{"compound": "transfer of the trimethylenemethane ligand from adsorbed Ru(tmm)(CO)2 to the Ru(10-11) surface to leave adsorbed Ru(CO)2", "system": "tmm: trimethylenemethane", "method": "harmonic transition-state theory on RPBE//rev-vdW-DF2", "log10 of the forward rate constant in s⁻¹ (200 °C)": 10.0, "log10 of the forward rate constant in s⁻¹ (300 °C)": 10.8, "log10 of the forward rate constant in s⁻¹ (400 °C)": 11.4, "log10 of the backward rate constant in s⁻¹ (300 °C, per site at unit coverages)": 7.8}
{"compound": "clean Mo(110) surface", "system": "reaction [C4H9O3P]H* + Hf(NMe2)4 → [C4H9O3P]Hf(NMe2)3* + HNMe2 (Hf(NMe2)4 = tetrakis(dimethylamido)hafnium) at a full inhibitor layer of butylphosphonic acid (bound by BuPO3H2 → PC4H10O3* + ½ H2; 5.9 per nm²), less one molecule per cell,, surface cell area 1.54 nm², p = 10 Pa", "method": "transition-state theory on optB88-vdW//r2SCAN+rVV10", "remark": "not checked against measurements; a structure isn't fully relaxed; from a constrained structure, not a true saddle; the reference layer relaxed to a lower form; with estimated vibrations", "Arrhenius activation energy of the reaction from the adsorbed state (250 °C) [eV]": 3.74, "log10 of the rate constant of the reaction from the adsorbed state in s⁻¹ (250 °C)": -26.9, "log10 of the reaction probability per collision (250 °C)": -39.2}
{"compound": "O in place of one Si atom 4.5 Å below the Si-terminated hexagonal MoSi2(10-11) surface", "system": "O relaxes off the site", "method": "rev-vdW-DF2", "height of O above the clean surface's top atoms [Å]": -3.53, "displacement of O from the lattice site [Å]": 1.14, "distance from O to the nearest Si [Å]": 1.70, "Bader charge of O [e]": -1.40, "largest displacement of a host atom [Å]": 0.27}
{"compound": "Si(100)-(2×1)-H phase with all dimers doubly occupied as H–Si–Si–H", "system": "band of the umbrella of CH3 bonded to C (mixed with the wag of CH2 bonded to C and N; one mode per cell) at the reacting site after the step Si-H* + Hf(NEtMe)4 → Si-NEtMe* + HfH(NEtMe)3, 1.2 nm² per periodic cell", "method": "DFT-PBEsol", "remark": "the product may have lower forms", "harmonic wavenumber [cm-1]": 1332}